Calculated properties

PBEsol+DMFT run on TiTaW2Si2 [Fmm2, #42] finished: largest persistent d-electron local moment in the paramagnet = 0.139 μB, largest equal-time local magnetic moment of any d shell = 1.615 μB, quasiparticle mass renormalisation = 1.045
PBEsol+DMFT run on Li2GeMoN4 [I-4] finished: largest persistent d-electron local moment in the paramagnet = 0.000 μB, largest equal-time local magnetic moment of any d shell = 1.656 μB
PBEsol+DMFT run on VTaC [P21/m, #11], keeping the TiTaC lattice finished: largest persistent d-electron local moment in the paramagnet = 0.146 μB, largest equal-time local magnetic moment of any d shell = 1.813 μB, quasiparticle mass renormalisation = 1.190
PBEsol+DMFT run on BaCrNiAs2 [I-4m2, #119] finished: largest persistent d-electron local moment in the paramagnet = 2.230 μB, largest equal-time local magnetic moment of any d shell = 2.946 μB
PBEsol+DMFT run on Ta3Cr [P4/mmm], on the lattice of Ta3W finished: largest persistent d-electron local moment in the paramagnet = 0.944 μB, largest equal-time local magnetic moment of any d shell = 2.264 μB, quasiparticle mass renormalisation = 1.385
PBEsol+DMFT run on TiWCr2 [Fm-3m, #225] finished: largest persistent d-electron local moment in the paramagnet = 0.314 μB, largest equal-time local magnetic moment of any d shell = 1.958 μB, quasiparticle mass renormalisation = 1.277
PBEsol+DMFT run on ordered Zr0.5Ti0.5TaSi [I4mm, #107] finished: largest persistent d-electron local moment in the paramagnet = 0.093 μB, largest equal-time local magnetic moment of any d shell = 1.613 μB, quasiparticle mass renormalisation = 1.052
PBEsol+DMFT run on WRuIr2 [Cmcm] finished: largest persistent d-electron local moment in the paramagnet = 0.075 μB, largest equal-time local magnetic moment of any d shell = 1.516 μB, quasiparticle mass renormalisation = 1.052